{"compound": "NiPtMo", "space_group": "#44", "system": "+1% uniaxial strain along [001]", "method": "DFT (PBE)", "density of states within about 0.2 eV of the Fermi level [states/eV per atom]": 0.676, "mean Fermi velocity [10⁵ m/s]": 4.192}
{"compound": "WSi₂", "space_group": "#191", "method": "rSCAN", "density of states within about 0.2 eV of the Fermi level [states/eV per atom]": 0.399}
{"compound": "AlVO₃", "space_group": "#155", "system": "+1% uniaxial strain along [11-20]", "method": "revPBE", "density of states within about 0.2 eV of the Fermi level [states/eV per atom]": 0.502, "spin polarisation near the Fermi level [%]": 100, "largest spin moment on one atom [μB]": 1.820}
{"compound": "SnAgSc₂", "space_group": "#216", "system": "on the lattice of Li2AgSn", "method": "r2SCAN meta-GGA", "density of states within about 0.2 eV of the Fermi level [states/eV per atom]": 1.758, "mean Fermi velocity [10⁵ m/s]": 1.594}
{"compound": "NbTiO₄", "space_group": "#115", "system": "at 7.5 GPa", "method": "DFT (PBE)", "density of states within about 0.2 eV of the Fermi level [states/eV per atom]": 0.692, "spin polarisation near the Fermi level [%]": 89.41, "largest spin moment on one atom [μB]": 0.475}
{"compound": "CoPb", "space_group": "Pm-3m", "system": "on the lattice of CoSn", "method": "DFT (PBEsol)", "density of states within about 0.2 eV of the Fermi level [states/eV per atom]": 1.042, "mean Fermi velocity [10⁵ m/s]": 2.787, "spin polarisation near the Fermi level [%]": -55.79, "shear modulus (Hill average) [GPa]": 25.77, "Young's modulus (Hill average) [GPa]": 73.95, "elastic constant C11 [GPa]": 220.5}
{"compound": "CuCoNi2", "space_group": "F-43m", "method": "DFT (PBE)", "density of states within about 0.2 eV of the Fermi level [states/eV per atom]": 1.138, "mean Fermi velocity [10⁵ m/s]": 1.904, "spin polarisation near the Fermi level [%]": -69.18, "largest spin moment on one atom [μB]": 1.805}
{"compound": "Co₃Fe", "space_group": "#221", "method": "optB88-vdW", "density of states within about 0.2 eV of the Fermi level [states/eV per atom]": 1.105, "spin polarisation near the Fermi level [%]": -60.21, "shear modulus (Hill average) [GPa]": 86.85, "Young's modulus (Hill average) [GPa]": 228.6, "elastic constant C11 [GPa]": 272.8, "elastic constant C12 [GPa]": 174.5}
{"compound": "PtNiRuTi", "space_group": "#99", "method": "DFT (PBE)", "density of states within about 0.2 eV of the Fermi level [states/eV per atom]": 1.066, "mean Fermi velocity [10⁵ m/s]": 2.147}
{"compound": "Ni₃PtCo₃", "space_group": "#160", "system": "-1% uniaxial strain along [0001]", "method": "DFT (PBEsol)", "density of states within about 0.2 eV of the Fermi level [states/eV per atom]": 1.263, "spin polarisation near the Fermi level [%]": -72.84, "largest spin moment on one atom [μB]": 1.687, "energy relative to the unstrained cell [meV/atom]": 1.371, "uniaxial stress, positive in tension [GPa]": -3.725}
{"compound": "Hf2CS MAX phase", "space_group": "P63/mmc", "method": "optB86b-vdW", "density of states within about 0.2 eV of the Fermi level [states/eV per atom]": 0.173}
{"compound": "MnCo4Ni3", "space_group": "P-4m2", "system": "+2% uniaxial strain along [001]", "method": "DFT (PBEsol)", "density of states within about 0.2 eV of the Fermi level [states/eV per atom]": 1.152, "spin polarisation near the Fermi level [%]": -45.47, "largest spin moment on one atom [μB]": 2.900}
{"compound": "Co2SSb2O", "space_group": "Pm", "system": "+1.5% biaxial strain in the (010) plane", "method": "r2SCAN meta-GGA", "remark": "doubtful", "density of states within about 0.2 eV of the Fermi level [states/eV per atom]": 0.149}
{"compound": "NiCo2Si6", "space_group": "P-3m1", "method": "DFT (PBEsol)", "density of states within about 0.2 eV of the Fermi level [states/eV per atom]": 0.225}
{"compound": "GaAuSr₂O₄", "space_group": "#123", "method": "DFT (PBE)", "density of states within about 0.2 eV of the Fermi level [states/eV per atom]": 0.145}
{"compound": "NbTiC₂", "space_group": "#166", "system": "+1.8% shear strain between [1-100] and [11-20]", "method": "DFT (PBEsol)", "density of states within about 0.2 eV of the Fermi level [states/eV per atom]": 0.318, "mean Fermi velocity [10⁵ m/s]": 6.070, "energy relative to the unstrained cell [meV/atom]": 2.293, "shear stress [GPa]": 3.934}
{"compound": "NiPdFeMn", "space_group": "#99", "method": "DFT (PBEsol)", "density of states within about 0.2 eV of the Fermi level [states/eV per atom]": 0.729, "mean Fermi velocity [10⁵ m/s]": 3.461, "spin polarisation near the Fermi level [%]": -49.96, "largest spin moment on one atom [μB]": 3.452}
{"compound": "BiRuO3", "space_group": "R3c", "system": "+3% biaxial strain in the (0001) plane", "method": "r2SCAN meta-GGA", "density of states within about 0.2 eV of the Fermi level [states/eV per atom]": 0.598}
{"compound": "VInC₂", "space_group": "#156", "system": "+2% uniaxial strain along [0001]", "method": "DFT (PBEsol)", "remark": "doubtful", "density of states within about 0.2 eV of the Fermi level [states/eV per atom]": 0.373}
{"compound": "Zr₂CN", "space_group": "#166", "method": "DFT (PBEsol)", "density of states within about 0.2 eV of the Fermi level [states/eV per atom]": 0.260, "mean Fermi velocity [10⁵ m/s]": 8.008}
{"compound": "Ti₂V₂Si₃Hf", "space_group": "#6", "method": "DFT (PBEsol)", "density of states within about 0.2 eV of the Fermi level [states/eV per atom]": 0.808}
{"compound": "GeTiCSn", "space_group": "#25", "system": "+1% biaxial strain in the (001) plane, other dimensions held", "method": "DFT (PBE)", "density of states within about 0.2 eV of the Fermi level [states/eV per atom]": 0.660, "energy relative to the unstrained cell [meV/atom]": 1.771, "mean in-plane stress, positive in tension [GPa]": 1.455}
{"compound": "MnS", "space_group": "#225", "system": "at 2 GPa", "measured": "MnS (α, Fm-3m) at ambient pressure: ordered moment = 5 μB (for Mn, 4.2 K)", "method": "DFT (PBE)", "density of states within about 0.2 eV of the Fermi level [states/eV per atom]": 0.548, "mean Fermi velocity [10⁵ m/s]": 5.596, "spin polarisation near the Fermi level [%]": -11.51, "largest spin moment on one atom [μB]": 4.028, "enthalpy relative to the NiAs type structure [meV/atom]": -12.96}
{"compound": "HfSi", "space_group": "#65", "system": "on the lattice of TiSi", "method": "DFT (PBE)", "density of states within about 0.2 eV of the Fermi level [states/eV per atom]": 0.321}